PBE predicts that tetragonal CuAlO2 in I-4m2, tetragonal has a net magnetization of 0.00 μB/atom.
r2SCAN predicts that orthorhombic MgBeO2 in Pna2_1, orthorhombic has a volumetric mass density of 3.00 g/cm3, a ΔE vs. competing phases of 103 meV per atom and a cohesive energy of 5.67 eV per atom.